| Crystal | Case | Theory | Remark | ⁴⁷Ti isotropic hyperfine coupling constant [MHz] | ⁴⁷Ti anisotropic hyperfine coupling b (A∥ = a + 2b) [MHz] |
|---|---|---|---|---|---|
| anatase (titania) | Ti-site vanadium, charge -1, spin 1, about C2v symmetry, nucleus: Ti with 6 O at 1.88 to 1.99 Å, 3.75 Å from the atom with the most spin, mean of 2 alike | HSE06 | hardly checked against measurements for such a metal | 0.73 | 0.14 |